Within DD-RSH-CAM, Sr3OS2 (P-3m1) is found to have a computed band-gap energy of 4.17 eV. TaNbNi (Fmmm) was studied in HSE12s+SOC, where its DOS within ~0.2 eV of E_F equals 0.865 states/eV per atom. GeSi2N4 (Fd-3m) (at 7.5 GPa) was studied in GFN1-xTB (tight binding), where its V/N equals 9.2 A^3/atom. SrCaNH (R3m) was studied in PET-OMAD-S (machine-learned potential), where its VRH shear modulus G equals 55.43 GPa, its polycrystalline Young's modulus (Hill) equals 119.7 GPa, its elastic stiffness constant C11 equals 114.3 GPa, its elastic stiffness constant C12 equals 26.14 GPa, its elastic stiffness constant C13 equals 2.80 GPa and its elastic stiffness constant C33 equals 135.4 GPa.